{"formula": "Ga3Nb3N8", "sg": "Pm", "case": "Zn substituting for Ga (site 2 of 3), 1 in 6", "xc": "DFT-PBE", "a [Å]": 8.192, "b [Å]": 3.356, "c lattice constant [Å]": 8.177, "average distance from the dopant site to its 4 nearest neighbors [Å]": 2.053, "relative change in volume per atom [%]": 0.000}
{"formula": "CaCoNiAs2", "sg": "#119", "xc": "DFT-PBEsol", "a [Å]": 3.987, "c lattice constant [Å]": 10.02, "calculated density [g/cm^3]": 6.411, "mean nearest-neighbour (NN) spacing [Å]": 2.478, "shortest interatomic distance [Å]": 2.319}
{"formula": "hexagonal CdTe", "xc": "DFT-PBEsol", "a [Å]": 4.583, "c lattice constant [Å]": 7.516, "calculated density [g/cm^3]": 5.831, "mean nearest-neighbour (NN) spacing [Å]": 2.809, "shortest interatomic distance [Å]": 2.809, "measured": "a = 4.6, c = 7.5 Å (wurtzite), density = 5.9 g/cm³ (wurtzite, 300 K)"}
{"formula": "Pt3S2Se4", "sg": "#8", "xc": "DFT (LDA)", "a [Å]": 11.32, "b [Å]": 3.679, "c lattice constant [Å]": 7.901, "calculated density [g/cm^3]": 9.745, "mean nearest-neighbour (NN) spacing [Å]": 2.437, "angle β between the conventional lattice vectors a and c [deg]": 92.09}
{"formula": "HfSiN2O", "sg": "#4", "xc": "DFT-r2SCAN", "a [Å]": 5.849, "b [Å]": 5.064, "c lattice constant [Å]": 5.934}
{"formula": "HfCoNiSi2", "sg": "#119", "case": "Au substituting for Co (Au_Co), with 20% gold", "xc": "DFT-PBEsol", "a [Å]": 3.723, "c lattice constant [Å]": 9.718, "average distance from the dopant site to its 4 nearest neighbors [Å]": 2.403, "relative change in volume per atom [%]": 2.826}
{"formula": "PtSTe", "sg": "#156", "xc": "DFT-PBE", "a [Å]": 3.864, "c lattice constant [Å]": 5.045, "calculated density [g/cm^3]": 9.030, "mean nearest-neighbour (NN) spacing [Å]": 2.559, "shortest interatomic distance [Å]": 2.516}
{"formula": "TaNb2WRu2", "sg": "#99", "case": "Bi substituting for Ta (Bi_Ta), on 1 of 4 sublattice sites", "xc": "DFT-r2SCAN", "a [Å]": 3.207, "c lattice constant [Å]": 9.563, "average distance from the dopant site to its 8 nearest neighbors [Å]": 2.839, "relative change in volume per atom [%]": 1.368}
{"formula": "CaHg", "sg": "#65", "case": "at a (110) biaxial strain of +1%", "xc": "DFT-PBEsol", "a [Å]": 5.228, "b [Å]": 5.312, "c lattice constant [Å]": 3.756}
{"formula": "Y4InAlN6", "sg": "P3m1", "case": "C substituting for N (site 3 of 6), 5.56% C", "xc": "DFT-PBEsol", "a [Å]": 3.364, "c lattice constant [Å]": 16.01, "average distance from the dopant site to its 6 nearest neighbors [Å]": 2.360, "relative change in volume per atom [%]": 0.605}
{"formula": "Al2AsSb", "sg": "F-43m", "case": "Si substituting for As, 12.5% Si", "xc": "DFT-PBEsol", "a [Å]": 11.85, "average distance from the dopant site to its 4 nearest neighbors [Å]": 2.459, "relative change in volume per atom [%]": -0.181}
{"formula": "MnP-type PdSi", "sg": "#62", "case": "Ga substituting for Si (Ga_Si), with 25% gallium", "xc": "DFT-PBE", "a [Å]": 5.736, "b [Å]": 3.373, "c lattice constant [Å]": 6.315, "average distance from the dopant site to its 8 nearest neighbors [Å]": 2.646, "relative change in volume per atom [%]": 1.491}